{"formula": "Al₄FeY", "sg": "No. 51", "case": "(001) facet, film thickness 20.0 Å", "xc": "PET-OMat-S (machine-learned potential)", "surface energy [J/m2]": 1.14}
{"formula": "beta-Cu₄Ti", "case": "(100) facet, film thickness 4.5 Å", "xc": "LDA", "remark": "doubtful: it includes the strain energy of another functional's geometry", "surface energy [J/m2]": 2.09}